Simulation summary

Q: What does RPA@r2SCAN give for tetragonal Ti4AlAg3 (space group I4/mmm)?
A: The ΔE_mix vs. P4/mmm TiAl and P4/mmm TiAg is 1.364 meV per atom.